HSE predicts that Cu4Ge2TeSSe4 (Cm) has a minimum first-shell distance around Te of 2.541 Å and a longest Te bond length in the first coordination shell of 2.644 Å.

HSE predicts that Mg6Te5Se (C2/m) has a minimum first-shell distance around Te of 2.909 Å and a longest Te bond length in the first coordination shell of 3.043 Å.

r²SCAN predicts that monoclinic Pb4CdS2Te3 (Cm) has a minimum first-shell distance around Te of 2.888 Å and a longest Te bond length in the first coordination shell of 3.781 Å.

HSE gives monoclinic Ge4SeTe3 (Cm) a minimum first-shell distance around Te of 2.781 Å and a longest Te bond length in the first coordination shell of 3.317 Å.

r²SCAN+D3(BJ) predicts that monoclinic SnPt2STe4Se (Cm) has a minimum first-shell distance around Te of 2.658 Å and a longest Te bond length in the first coordination shell of 3.496 Å.

r²SCAN+rVV10 predicts that monoclinic Mo4SSe3Te4 (Cm) has a minimum first-shell distance around Te of 2.707 Å and a longest Te bond length in the first coordination shell of 2.736 Å.

GGA-PBEsol predicts that monoclinic CrInTe4 (P2/m) has a minimum first-shell distance around Te of 2.628 Å and a longest Te bond length in the first coordination shell of 3.084 Å.

r²SCAN gives monoclinic Sn4Ge2Se3Te3 (P2/m) a minimum first-shell distance around Te of 2.982 Å and a longest Te bond length in the first coordination shell of 3.170 Å.

r²SCAN predicts that monoclinic Ge6Se5Te (C2/m) has a minimum first-shell distance around Te of 2.926 Å and a longest Te bond length in the first coordination shell of 2.959 Å.

r²SCAN predicts that Ga2As2Se3Te3 (P2/m) has a minimum first-shell distance around Te of 2.706 Å and a longest Te bond length in the first coordination shell of 2.907 Å.

r²SCAN+D3(BJ) predicts that ZrSeTe (P21/m) has a minimum first-shell distance around Te of 2.898 Å and a longest Te bond length in the first coordination shell of 2.916 Å.

HSE predicts that Ag2CdSiSe3Te (Cm) has a minimum first-shell distance around Te of 2.517 Å and a longest Te bond length in the first coordination shell of 2.831 Å.

r²SCAN gives monoclinic Cu2CdSnSeTe3 (Cm) a minimum first-shell distance around Te of 2.576 Å and a longest Te bond length in the first coordination shell of 2.844 Å.

HSE gives monoclinic Ag2CdSiS3Te (Cm) a minimum first-shell distance around Te of 2.512 Å and a longest Te bond length in the first coordination shell of 2.800 Å.

r²SCAN+rVV10 gives monoclinic Mo3VSe4Te4 (Pm) a minimum first-shell distance around Te of 2.682 Å and a longest Te bond length in the first coordination shell of 2.729 Å.

r²SCAN predicts that monoclinic Sn2Cd2Se3Te (C2/m) has a minimum first-shell distance around Te of 3.033 Å and a longest Te bond length in the first coordination shell of 3.101 Å.